Calculated properties

Within HSE06, titanium at an interstitial site in B₄C (space group #8) is found to have a nearest-neighbor Ti-B distance (charge state -2) of 2.01 Å.